First-principles data

1. NiZr6N4 (Cmcm): r2SCAN meta-GGA electronic density of states at the Fermi level N(E$_{F}$) 0.45 per eV per atom